Relaxed structures from a DFT study of an O vacancy near the interface of HfO2/SiO2 on Si(110)

They can include metastable forms and reference structures, such as a clean host or a free molecule. Learned potentials proposed many of the starting structures, and made any amorphous part.

A periodic cell (H4Hf34O129Si122, charge +1, net moment 1 μB), relaxed in HSE06:
289
Lattice="10.8885 0 0 0 11.549 0 -0.6497 0.8591 35.8661" pbc="T T T"
Si 2.408 5.827 0.175
Si 6.775 3.933 0.348
Si 8.024 5.977 0.28
Si 1.185 7.879 0.336
Si 6.717 7.95 0.264
Si 2.542 9.835 0.271
Si 7.915 10.01 0.325
Si 6.51 0.352 0.509
Si 8.119 2.017 0.502
Si 2.587 2.107 0.475
Si 1.116 3.916 0.53
Si 1.228 0.199 0.553
Si 3.942 5.933 2.076
Si 5.316 7.88 2.186
Si 3.901 9.772 2.227
Si 5.366 4.036 2.27
Si 9.344 5.952 2.269
Si 10.727 7.888 2.29
Si 9.335 9.825 2.26
Si 10.767 0.143 2.444
Si 5.196 0.176 2.389
Si 3.944 2.147 2.372
Si 9.442 2.071 2.411
Si 10.699 4.029 2.429
Si 2.605 5.956 4.102
Si 6.654 0.153 4.23
Si 6.672 4.04 4.223
Si 8.016 5.966 4.202
Si 1.203 7.86 4.207
Si 6.629 7.863 4.163
Si 2.579 9.764 4.197
Si 8.006 9.776 4.204
Si 1.258 0.155 4.294
Si 2.554 2.126 4.259
Si 7.994 2.088 4.252
Si 1.221 4.059 4.277
Si 5.293 0.165 6.132
Si 3.951 2.102 6.143
Si 5.299 4.03 6.13
Si 3.931 5.949 6.082
Si 9.374 5.957 6.125
Si 5.294 7.861 6.1
Si 10.756 7.86 6.147
Si 3.949 9.781 6.122
Si 9.377 9.776 6.136
Si 10.737 0.159 6.153
Si 9.383 2.095 6.167
Si 10.735 4.036 6.18
Si 8.002 5.954 8.028
Si 6.626 7.858 8.036
Si 1.246 11.706 8.024
Si 6.652 11.715 8.044
Si 2.592 2.095 8.058
Si 8.015 2.093 8.095
Si 1.234 4.016 8.079
Si 6.656 4.019 8.056
Si 2.599 5.933 8.05
Si 1.245 7.868 8.06
Si 2.601 9.784 8.061
Si 7.995 9.773 8.057
Si 9.432 5.969 9.884
Si -0.169 11.689 9.866
Si 5.283 11.708 9.947
Si 3.922 2.096 10.002
Si 9.426 2.085 10
Si -0.148 4.039 9.976
Si 5.333 3.994 10.004
Si 3.938 5.9 10.016
Si 5.275 7.848 9.973
Si -0.116 7.888 9.972
Si 3.93 9.783 10.026
Si 9.369 9.78 9.973
Si 2.395 2.122 11.82
Si 6.89 3.993 11.803
Si 8.14 5.962 11.798
Si 6.726 7.832 11.82
Si 1.144 11.686 11.755
Si 6.676 11.73 11.819
Si 1.26 7.845 11.893
Si 8.038 9.785 11.932
Si 8.119 2.008 11.965
Si 1.065 4.027 11.986
Si 2.561 5.915 11.96
Si 2.558 9.809 11.976
Si 5.392 4.083 13.515
Si 5.179 0.424 13.582
Si 3.85 2.326 13.576
Si 5.418 7.98 13.742
Si -0.121 11.62 13.702
Si 9.377 5.9 13.788
Si 4.081 5.984 13.781
Si -0.06 7.75 13.811
Si 9.466 9.623 13.848
Si 4.136 9.906 13.765
Si 10.518 3.87 13.902
Si 9.254 1.832 14.079
O 1.243 11.711 14.684
H 5.938 0.714 14.801
H 8.328 6.056 14.826
O 3.305 2.751 15.115
O 6.335 8.29 15.088
O 5.64 3.946 15.192
O 0.824 7.851 15.232
O 3.493 5.448 15.263
O 8.736 9.293 15.309
O 8.295 1.492 15.416
O 3.877 9.733 15.402
Si 4.109 4.016 15.807
Si 7.269 9.244 15.993
O 6.865 10.818 16.106
Si 1.262 11.507 16.268
Si 7.644 0.601 16.623
Si 0.926 8.623 16.63
O 0.407 10.161 16.553
O 0.569 1.22 16.943
Si 3.458 9.906 16.922
O 2.696 11.339 16.984
O 9.111 5.503 17.059
O 2.435 8.678 17.22
O 4.05 3.933 17.406
O 7.203 8.64 17.49
O 6.565 1.412 17.558
O 8.803 11.653 17.656
O 0.016 7.963 17.768
O 10.119 2.982 17.99
Si 10.005 4.55 18.072
O 4.532 9.916 18.147
O 0.58 5.197 18.188
Si 0.451 1.962 18.332
Si 8.349 6.167 18.334
O 6.809 6.177 18.641
O 1.835 2.501 18.98
Si 6.521 1.821 19.127
O 8.903 7.514 19.116
O 7.259 3.232 19.308
Hf 3.654 3.812 19.304
Si 10.473 8.035 19.3
O 9.033 5.025 19.357
Hf 6.756 8.29 19.379
Hf 9.195 11.18 19.497
O -0.031 1.017 19.602
Si 1.064 5.522 19.712
O 4.641 7.913 19.738
Si 4.257 9.53 19.718
O 5.01 2.086 19.767
O 2.649 5.5 19.761
O 7.332 0.712 20.036
O 10.486 9.493 20.003
O 0.485 6.983 20.134
O 7.925 9.736 20.108
O 2.853 10.021 20.266
O 5.03 4.919 20.486
O 0.368 4.328 20.582
Hf 7.038 4.698 20.568
O 5.553 9.981 20.604
O 6.771 6.896 21.035
Hf 1.554 1.593 21.051
O 2.978 3.03 21.088
Hf 4.564 6.752 21.515
O 9.172 11.407 21.549
Hf 7.09 10.968 21.798
O 3.079 0.651 21.939
Hf 4.57 2.199 21.941
O 6.397 3.215 22.041
O 8.41 5.148 22.073
O 3.156 8.072 22.108
O 0.728 11.36 22.078
O 9.643 7.619 22.199
Hf 2.465 10.127 22.238
Hf 10.317 4.352 22.306
Hf 10.054 9.547 22.29
O 5.516 12.057 22.588
O 0.74 2.474 22.659
O 3.4 5.645 22.796
Hf 7.887 7.125 22.815
O 7.888 9.336 22.795
O 0.992 8.888 23
O 0.577 5.585 23.117
O 9.257 2.876 23.241
O 5.706 7.359 23.179
Hf 10.05 0.92 23.277
O 7.938 0.712 23.535
Hf 1.819 7.073 23.492
O 3.725 2.96 23.71
Hf 7.328 2.781 23.834
O 3.702 10.013 23.843
O 9.917 10.601 23.989
O 5.972 4.57 24.441
Hf 4.009 4.896 24.54
O 6.165 10.134 24.57
Hf 4.812 11.656 24.557
O 8.394 6.295 24.66
Hf 4.903 8.474 24.66
Hf 1.905 2.372 24.766
O 0.238 1.262 24.95
O 5.961 1.761 24.906
O 3.348 7.108 24.864
O 3.038 0.818 25.245
Hf 8.154 10.461 25.222
O 2.107 4.334 25.283
O 0.75 6.862 25.376
O 9.223 8.835 25.595
O 7.822 3.356 25.726
O 5.886 7.022 25.991
Hf 7.113 5.318 26.055
Hf 9.766 7.122 26.056
O 8.922 11.995 26.192
O 4.552 9.196 26.599
O 5.06 11.737 26.626
O 3.92 5.413 26.68
Hf 6.355 2.233 26.844
Hf 1.78 5.72 26.837
O 1.587 2.106 26.864
O 7.328 10.035 27.015
Hf -0.165 12.105 26.965
O 4.363 2.524 27.306
O 8.533 6.055 27.328
O 1.66 10.83 27.332
Hf 3.163 0.775 27.443
O 6.224 4.165 27.505
O 0.13 4.754 27.548
Hf 4.494 7.356 27.489
O 2.459 7.556 27.651
O -0.199 7.478 27.92
Hf 5.723 10.283 27.957
Hf 1.079 9.035 28.282
O 10.372 1.827 28.352
O 10.306 10.485 28.387
O 6.751 1.212 28.472
Hf 4.374 4.202 28.469
O 2.427 4.551 28.481
Hf 0.994 3.051 28.683
O 5.4 8.523 28.926
Hf 9.733 5.662 29.003
O 4.926 6.072 29.048
O 4.186 11.419 29.038
O 2.524 1.806 29.284
O 8.229 4.596 29.725
Si 9.543 10.619 29.83
O 8.014 11.137 29.848
Si 7.253 1.009 30.002
O 0.148 4.317 30.116
O 1.719 8.96 30.076
O 4.64 3.283 30.331
O 9.459 9.123 30.339
O 8.256 2.144 30.51
Hf 4.029 1.131 30.612
Hf 5.403 7.239 30.646
O 9.725 6.697 30.668
O -0.429 11.537 30.781
O 5.954 0.862 30.927
Si 8.14 3.674 31.041
O 7.27 7.66 30.97
Si 8.839 7.923 31.211
O 3.985 8.375 31.331
Si 2.394 8.458 31.483
O 0.441 2.296 31.631
Si 0.031 3.868 31.697
Si 5.185 4.027 31.73
O 4.907 5.591 31.699
O 6.774 3.815 31.869
O 1.8 7.009 31.884
Si -0.216 0.876 32.103
O 9.359 3.991 32.076
O 3.263 11.753 32.136
O 1.072 4.649 32.637
O 2.014 9.466 32.668
O 4.399 3.104 32.821
O 9 8.343 32.757
O 9.28 1.078 32.893
O 0.836 11.718 33.075
Si 1.276 6.183 33.166
Si 2.264 10.983 33.151
O -0.192 6.617 33.636
Si 9.581 7.674 34.09
Si 8.977 1.117 34.484
Si 4.354 3.043 34.458
O 2.261 6.393 34.45
O 2.727 10.912 34.704
O 8.169 2.459 34.909
O 2.814 3.047 34.933
O 5.125 4.389 34.946
O 8.416 6.88 34.87
H 5.164 8.777 34.94
O 8.191 11.301 34.881
O 5.043 1.674 34.989
O -0.616 8.81 35.005
O -0.484 1.212 35.192
H -0.463 4.606 35.245

A periodic cell (H4Hf34O129Si122), relaxed in HSE06:
289
Lattice="10.8885 0 0 0 11.549 0 -0.6497 0.8591 35.8661" pbc="T T T"
Si 2.443 5.868 0.166
Si 8.053 6.013 0.289
Si 1.214 7.919 0.325
Si 6.758 7.996 0.261
Si 2.578 9.874 0.258
Si 7.951 10.054 0.349
Si 6.802 3.974 0.361
Si 6.546 0.394 0.534
Si 2.63 2.148 0.488
Si 8.147 2.065 0.527
Si 1.155 3.953 0.52
Si 1.273 0.242 0.567
Si 3.98 5.987 2.068
Si 5.356 7.932 2.179
Si 3.935 9.82 2.223
Si 5.401 4.088 2.281
Si 9.381 6.003 2.268
Si 10.768 7.937 2.287
Si 9.38 9.874 2.272
Si 5.231 0.223 2.409
Si 9.486 2.119 2.421
Si 3.986 2.197 2.385
Si 10.737 4.079 2.411
Si 10.812 0.192 2.457
Si 2.647 6.018 4.089
Si 6.699 0.207 4.242
Si 1.266 4.118 4.247
Si 6.718 4.095 4.227
Si 8.058 6.024 4.197
Si 1.243 7.92 4.204
Si 6.674 7.924 4.152
Si 2.62 9.823 4.195
Si 8.054 9.835 4.211
Si 1.305 0.214 4.301
Si 8.041 2.141 4.262
Si 2.596 2.185 4.266
Si 5.342 0.229 6.146
Si 3.999 2.16 6.147
Si -0.104 4.101 6.138
Si 5.342 4.09 6.129
Si 3.982 6.015 6.059
Si 9.422 6.021 6.107
Si -0.087 7.929 6.146
Si 5.334 7.934 6.079
Si 3.99 9.848 6.12
Si 9.426 9.852 6.139
Si -0.09 0.223 6.165
Si 9.438 2.157 6.173
Si 1.306 0.215 8.041
Si 1.302 4.078 8.007
Si 2.661 6.003 8.024
Si 8.024 6.035 7.983
Si 6.686 7.955 7.992
Si 6.684 0.261 8.073
Si 2.649 2.156 8.066
Si 8.072 2.171 8.104
Si 6.7 4.082 8.052
Si 1.3 7.933 8.053
Si 2.673 9.841 8.079
Si 8.042 9.869 8.054
Si 9.456 6.034 9.81
Si -0.102 4.131 9.854
Si 4.061 6.001 9.948
Si -0.128 11.761 9.868
Si 5.319 0.27 9.997
Si 9.475 2.16 10.017
Si 5.393 4.057 10.012
Si 5.415 7.914 9.96
Si -0.075 7.951 9.953
Si 9.413 9.846 9.968
Si 4.031 9.856 10.04
Si 3.902 2.211 10.064
Si 6.948 4.005 11.825
Si 1.061 4.408 11.845
Si 8.327 5.886 11.826
Si 2.691 6.099 11.846
Si 6.869 7.794 11.826
Si 1.356 8.005 11.838
Si 1.157 11.824 11.771
Si 2.293 2.34 11.879
Si 8.089 9.801 11.931
Si 6.723 11.767 11.877
Si 8.192 2.036 12.015
Si 2.621 9.964 11.955
Si 10.236 5.451 13.231
Si 5.418 4.1 13.512
Si 5.168 0.457 13.613
Si 3.832 2.376 13.568
Si 4.108 6 13.74
Si 0.054 7.668 13.747
Si 5.441 7.967 13.659
Si -0.097 11.603 13.718
Si 9.507 9.544 13.837
Si 4.165 9.916 13.768
Si 9.208 1.752 14.212
O 1.267 11.762 14.682
H 5.833 0.796 14.877
Si 9.706 3.948 14.925
O 6.364 8.189 14.995
O 3.3 2.798 15.101
O 5.643 3.97 15.184
O 3.51 5.476 15.222
O 0.842 7.757 15.211
H 8.282 4.261 15.253
O 8.725 9.263 15.267
O 8.164 1.234 15.391
O 3.858 9.651 15.379
Si 4.116 4.047 15.814
Si 7.257 9.126 15.95
O 6.748 10.661 16.127
Si 1.248 11.483 16.26
O 0.405 10.112 16.417
Si 0.888 8.577 16.593
Si 7.539 0.434 16.659
Si 3.428 9.846 16.905
O 0.5 1.129 16.986
O 2.686 11.289 16.954
Si 10.394 4.346 17.142
O 2.385 8.63 17.203
O 4.049 3.915 17.398
O 9.153 5.35 17.437
O 7.175 8.428 17.387
O 6.507 1.324 17.562
O -0.116 7.988 17.686
O 8.724 11.502 17.654
O 0.781 5.079 17.856
O 10.191 3.014 18.057
O 4.493 9.847 18.128
Si 0.397 1.886 18.389
O 6.893 5.906 18.744
Si 8.479 5.772 18.794
O 1.845 2.326 18.98
Si 6.477 1.767 19.133
O 8.874 7.335 19.196
Si 10.403 7.935 19.238
Hf 6.753 7.965 19.223
O 7.194 3.177 19.349
Hf 3.602 3.683 19.304
Si 1.055 5.362 19.459
Hf 9.102 11.074 19.517
O -0.123 0.93 19.625
O 2.638 5.408 19.62
O 4.674 7.865 19.715
Si 4.166 9.452 19.69
O 4.964 1.996 19.769
O 0.446 6.816 19.919
O 7.682 9.613 19.927
O 7.261 0.613 20.006
O 10.349 9.366 19.997
O 8.864 4.997 20.152
O 2.689 9.807 20.167
O 0.41 4.239 20.431
O 4.898 4.816 20.532
O 5.226 10.073 20.738
Hf 6.876 4.543 20.759
Hf 1.547 1.459 21.065
O 2.941 2.923 21.105
O 6.641 6.742 21.074
Hf 4.484 6.676 21.511
Hf 6.887 10.758 21.631
O 9.006 11.256 21.554
O 3.105 12.021 21.811
Hf 10.02 4.645 21.931
Hf 4.52 2.079 21.971
O 0.667 11.184 22.01
O 6.309 3.051 22.085
O 9.504 7.422 22.147
O 3.053 7.972 22.066
Hf 2.425 9.997 22.177
Hf 9.949 9.413 22.268
O 7.992 5.004 22.561
O 7.758 9.202 22.643
O 5.594 11.988 22.631
O 9.387 2.872 22.724
O 0.957 2.145 22.822
O 3.352 5.574 22.811
Hf 7.698 7.107 22.856
O 0.49 5.517 22.957
O 0.9 8.762 22.967
O 5.569 7.388 23.171
Hf 10.086 0.868 23.252
Hf 1.727 6.951 23.465
O 3.701 2.886 23.718
Hf 7.517 2.901 23.765
O 3.72 10.016 23.795
O 8.166 0.956 23.87
O 9.763 10.49 23.922
O 5.928 4.667 24.488
Hf 3.966 4.826 24.548
Hf 4.912 11.675 24.586
Hf 1.86 2.295 24.736
Hf 4.81 8.493 24.667
O 6.218 10.115 24.65
O 6.006 1.857 24.825
O 8.294 6.673 24.785
O 3.279 7.089 24.858
O 0.151 1.157 25.018
O 3.079 0.78 25.263
O 2.049 4.271 25.281
O 0.643 6.779 25.364
Hf 8.22 10.524 25.414
O 7.902 3.5 25.667
Hf 7.101 5.427 26.049
O 5.826 7.077 26.033
O 9.599 9.158 25.988
Hf 9.755 7.295 26.139
O 8.864 12.009 26.466
O 4.451 9.213 26.627
O 5.184 11.788 26.646
O 3.866 5.398 26.674
Hf 6.406 2.326 26.765
Hf 1.725 5.674 26.816
O 1.563 2.051 26.893
O 7.312 9.882 27.101
Hf -0.136 12.073 27.054
O 4.377 2.554 27.227
Hf 3.208 0.8 27.421
O 8.543 6.12 27.359
O 1.702 10.83 27.379
O 6.205 4.248 27.451
Hf 4.426 7.321 27.494
O 0.113 4.68 27.584
O 2.41 7.532 27.623
Hf 5.663 10.208 27.938
O -0.159 7.421 27.996
Hf 1.095 9.038 28.285
Hf 4.363 4.177 28.447
O 6.811 1.561 28.512
O -0.46 1.763 28.485
O 2.424 4.556 28.486
O 10.368 10.458 28.483
Hf 1.006 3.047 28.708
Hf 9.747 5.677 29.003
O 5.322 8.493 28.953
O 4.245 11.435 29.029
O 4.875 6.053 29.059
O 2.608 1.845 29.274
O 8.046 11.273 29.729
O 8.24 4.621 29.755
Si 9.522 10.647 29.863
Si 7.299 1.135 29.98
O 0.174 4.344 30.144
O 1.751 8.973 30.08
O 4.67 3.297 30.341
O 9.281 9.174 30.377
Hf 4.086 1.146 30.596
O 8.315 2.188 30.632
O 9.715 6.737 30.674
Hf 5.36 7.226 30.655
O 6.008 0.901 30.911
O -0.443 11.501 30.87
O 7.221 7.599 31.04
Si 8.166 3.732 31.089
Si 8.786 7.916 31.231
O 3.997 8.403 31.395
Si 2.404 8.492 31.497
O 0.445 2.322 31.645
Si 0.051 3.9 31.714
Si 5.195 4.048 31.734
O 4.85 5.597 31.729
O 6.788 3.892 31.903
O 1.808 7.041 31.894
Si -0.2 0.904 32.133
O 9.389 4.064 32.124
O 3.295 11.773 32.129
O 1.105 4.668 32.663
O 1.998 9.509 32.671
O 4.435 3.112 32.839
O 8.986 8.338 32.78
O 9.309 1.124 32.938
Si 2.29 11.022 33.144
O 0.874 11.785 33.116
Si 1.307 6.205 33.17
O -0.152 6.646 33.665
Si 9.606 7.691 34.098
Si 9.006 1.172 34.515
Si 4.392 3.07 34.466
O 2.302 6.425 34.453
O 2.769 10.939 34.7
O 8.188 2.511 34.934
O 8.461 6.884 34.9
H 5.21 8.835 34.934
O 8.229 11.351 34.914
O 5.079 1.705 35.017
O 2.854 3.079 34.95
O 5.156 4.419 34.964
O -0.601 8.84 35.01
O -0.463 1.283 35.237
H -0.413 4.628 35.23

A periodic cell (H4Hf34O129Si122, charge -1, net moment 1 μB), relaxed in HSE06:
289
Lattice="10.8885 0 0 0 11.549 0 -0.6497 0.8591 35.8661" pbc="T T T"
Si 2.428 5.855 0.18
Si 8.046 6 0.311
Si 1.2 7.908 0.331
Si 6.746 7.98 0.279
Si 2.57 9.862 0.259
Si 6.791 3.962 0.374
Si 7.939 10.043 0.354
Si 6.531 0.383 0.534
Si 2.621 2.137 0.489
Si 8.137 2.051 0.539
Si 1.141 3.939 0.537
Si 1.262 0.229 0.573
Si 3.961 5.967 2.087
Si 5.34 7.911 2.196
Si 3.92 9.801 2.23
Si 5.385 4.07 2.291
Si 9.369 5.984 2.295
Si 10.755 7.92 2.297
Si 9.363 9.858 2.281
Si 5.216 0.206 2.41
Si 9.471 2.101 2.436
Si 3.967 2.179 2.392
Si 10.727 4.059 2.437
Si 10.801 0.174 2.464
Si 2.63 5.991 4.116
Si 6.699 4.075 4.24
Si 8.045 6 4.231
Si 1.227 7.895 4.218
Si 6.654 7.896 4.173
Si 2.607 9.797 4.21
Si 8.033 9.81 4.223
Si 1.286 0.189 4.315
Si 6.678 0.185 4.251
Si 8.022 2.12 4.277
Si 2.579 2.163 4.278
Si 1.243 4.095 4.287
Si 5.325 4.066 6.145
Si 3.954 5.983 6.097
Si 5.321 7.895 6.107
Si 3.976 9.816 6.139
Si 5.322 0.202 6.158
Si 10.768 0.196 6.175
Si 3.976 2.138 6.163
Si 9.411 2.133 6.193
Si 10.768 4.071 6.193
Si 9.402 5.99 6.157
Si -0.104 7.897 6.163
Si 9.405 9.814 6.151
Si 1.275 0.196 8.045
Si 6.659 7.896 8.035
Si 6.679 0.21 8.074
Si 2.62 2.136 8.079
Si 8.05 2.137 8.127
Si 1.25 4.049 8.1
Si 6.682 4.056 8.069
Si 2.624 5.961 8.068
Si 8.034 5.988 8.067
Si 1.276 7.903 8.075
Si 2.635 9.822 8.086
Si 8.021 9.814 8.067
Si 9.469 5.98 9.925
Si -0.154 11.737 9.877
Si 3.932 2.143 10.036
Si 9.463 2.145 10.033
Si 5.356 4.03 10.011
Si -0.072 4.078 10.035
Si 3.967 5.939 10.033
Si -0.099 7.913 9.977
Si 5.312 7.88 9.965
Si 9.399 9.817 9.976
Si 5.322 11.766 9.992
Si 3.971 9.829 10.054
Si 2.365 2.229 11.825
Si 6.919 4.016 11.803
Si 6.779 7.84 11.794
Si 1.154 11.765 11.765
Si 8.196 5.96 11.865
Si 1.283 7.869 11.884
Si 8.068 9.815 11.931
Si 6.739 11.784 11.863
Si 8.195 2.073 12.031
Si 2.568 5.924 11.955
Si 2.541 9.859 11.969
Si 1.01 4.112 12.131
Si 5.409 4.086 13.499
Si 5.178 0.431 13.583
Si 3.855 2.337 13.556
Si 5.402 7.984 13.655
Si 4.123 9.912 13.735
Si -0.119 11.734 13.713
Si 4.092 5.983 13.766
Si -0.058 7.762 13.784
Si 9.514 9.687 13.829
Si 9.365 5.92 13.913
Si 9.273 1.96 14.217
Si 10.548 3.982 14.578
O 1.271 11.802 14.664
H 5.865 0.715 14.845
H 8.312 6.311 14.893
O 6.353 8.31 14.957
O 3.333 2.76 15.099
O 5.673 3.941 15.168
O 0.865 7.825 15.182
O 3.546 5.453 15.268
O 8.739 9.361 15.263
O 8.227 1.435 15.417
O 3.862 9.695 15.367
Si 4.15 4.009 15.805
Si 7.264 9.225 15.91
O 6.805 10.772 16.115
Si 1.266 11.518 16.236
O 0.425 10.151 16.422
Si 7.587 0.558 16.625
Si 0.916 8.617 16.571
Si 3.442 9.89 16.888
O 2.703 11.332 16.942
O 0.516 1.15 16.973
Si 10.45 4.365 16.981
O 2.409 8.669 17.199
O 9.127 5.287 17.306
O 7.164 8.499 17.341
O 4.094 3.874 17.395
O 6.517 1.393 17.54
O 8.752 11.604 17.643
O -0.081 8.009 17.661
O 0.751 5.151 17.826
O 10.226 3.067 17.97
O 4.513 9.892 18.11
Si 0.396 1.932 18.354
Si 8.504 5.737 18.685
O 6.912 5.9 18.691
O 1.851 2.353 18.965
Si 6.484 1.792 19.112
O 8.89 7.317 19.094
Si 10.409 7.941 19.198
Hf 6.787 7.961 19.153
O 7.221 3.186 19.35
Hf 3.597 3.706 19.279
Si 1.049 5.389 19.414
Hf 9.107 11.103 19.481
O -0.132 0.986 19.605
O 2.636 5.431 19.578
O 4.707 7.894 19.683
Si 4.181 9.475 19.66
O 4.975 2.02 19.761
O 0.445 6.836 19.915
O 7.677 9.621 19.896
O 7.255 0.62 19.978
O 10.331 9.374 19.963
O 8.885 5.012 20.084
O 2.694 9.807 20.132
O 0.429 4.252 20.398
O 4.91 4.846 20.5
Hf 6.895 4.578 20.717
O 5.201 10.106 20.742
Hf 1.552 1.49 21.029
O 6.656 6.761 21.038
O 2.949 2.947 21.093
Hf 4.501 6.698 21.469
O 9.011 11.277 21.523
Hf 6.887 10.767 21.59
O 3.11 12.04 21.772
Hf 4.534 2.094 21.933
Hf 10.031 4.665 21.877
O 3.066 7.989 22.038
O 0.674 11.201 21.972
O 6.314 3.084 22.061
O 9.509 7.446 22.106
Hf 2.436 10.018 22.133
Hf 9.957 9.433 22.226
O 8.008 5.029 22.516
O 7.767 9.224 22.62
O 5.609 12.01 22.609
O 9.393 2.891 22.684
O 0.963 2.158 22.801
O 3.363 5.594 22.779
Hf 7.707 7.129 22.816
O 0.492 5.542 22.919
O 0.909 8.78 22.929
O 5.579 7.41 23.138
Hf 10.094 0.884 23.216
Hf 1.736 6.969 23.424
O 3.705 2.898 23.697
Hf 7.526 2.918 23.729
O 3.727 10.036 23.764
O 8.179 0.979 23.852
O 9.772 10.508 23.89
O 5.931 4.69 24.456
Hf 3.967 4.834 24.509
Hf 4.809 8.509 24.63
O 6.221 10.132 24.626
Hf 4.92 11.692 24.555
Hf 1.864 2.305 24.707
O 6.011 1.876 24.799
O 8.298 6.692 24.754
O 3.28 7.109 24.83
O 0.153 1.167 24.993
O 3.084 0.791 25.242
O 2.048 4.282 25.252
O 0.644 6.789 25.337
Hf 8.228 10.538 25.377
O 7.904 3.519 25.636
Hf 7.102 5.446 26.013
O 5.827 7.093 26.006
O 9.61 9.176 25.961
Hf 9.758 7.311 26.109
O 8.867 12.014 26.444
O 3.865 5.409 26.645
O 4.451 9.226 26.598
O 5.191 11.803 26.621
Hf 6.41 2.345 26.735
Hf 1.727 5.683 26.783
O 1.566 2.06 26.87
Hf -0.134 12.08 27.028
O 7.316 9.887 27.066
O 4.379 2.564 27.208
O 8.546 6.133 27.33
Hf 3.211 0.809 27.394
O 6.203 4.268 27.418
O 1.699 10.839 27.359
Hf 4.426 7.333 27.461
O 0.115 4.692 27.561
O 2.409 7.542 27.598
Hf 5.668 10.216 27.903
O -0.164 7.435 27.972
Hf 1.093 9.045 28.265
Hf 4.365 4.189 28.423
O 6.816 1.594 28.489
O -0.46 1.772 28.458
O 2.427 4.562 28.459
O 10.366 10.462 28.473
Hf 1.006 3.055 28.683
O 5.32 8.505 28.926
Hf 9.745 5.688 28.975
O 4.872 6.065 29.031
O 4.246 11.443 29.003
O 2.601 1.847 29.255
O 8.239 4.628 29.727
O 8.041 11.289 29.693
Si 9.515 10.658 29.848
Si 7.296 1.151 29.953
O 0.172 4.351 30.123
O 1.734 8.966 30.065
O 4.656 3.304 30.325
O 9.258 9.196 30.386
Hf 4.079 1.148 30.575
O 8.312 2.197 30.618
O 9.707 6.753 30.642
Hf 5.351 7.234 30.629
O 6.004 0.912 30.882
O -0.459 11.517 30.857
O 7.211 7.601 31.022
Si 8.16 3.744 31.066
Si 8.775 7.921 31.222
O 3.982 8.404 31.37
Si 2.39 8.495 31.485
O 0.428 2.33 31.634
Si 0.044 3.91 31.695
Si 5.183 4.054 31.719
O 4.838 5.604 31.703
O 6.78 3.905 31.874
O 1.793 7.049 31.9
Si -0.215 0.913 32.126
O 9.38 4.082 32.1
O 3.292 11.782 32.116
O 1.1 4.672 32.645
O 1.991 9.522 32.65
O 4.433 3.123 32.833
O 8.971 8.318 32.776
O 9.297 1.124 32.938
Si 2.284 11.032 33.135
O 0.87 11.796 33.097
Si 1.293 6.204 33.173
O -0.174 6.628 33.658
Si 9.59 7.678 34.101
Si 8.996 1.159 34.52
Si 4.387 3.07 34.465
O 2.282 6.419 34.458
O 2.753 10.937 34.692
O 8.184 2.5 34.943
O 2.847 3.073 34.947
O 8.448 6.88 34.911
H 5.202 8.81 34.948
O 8.213 11.34 34.912
O 5.075 1.702 35.008
O 5.153 4.416 34.964
O -0.605 8.829 35.001
O -0.468 1.256 35.232
H -0.428 4.619 35.246
